First-principles data

monoclinic zirconium(IV) oxide, nitrogen-silicon pair (N_O–Si_Zr), charge +2, spin 1/2, on the O site with 3 Zr at a mean 2.09 Å, about C1 symmetry, nucleus: Zr with 6 O at 2.05 to 2.28 Å and 1 N at 2.24 Å, 2.24 Å from the atom with the most spin by r2SCAN on HSE06 geometries (remark: the isotropic part is numerically unsure by about 3 MHz; the isotropic part lacks core polarization; in a test radical the isotropic part was over 25% off the all-electron value) → isotropic ⁹¹Zr hyperfine coupling a 7.03 MHz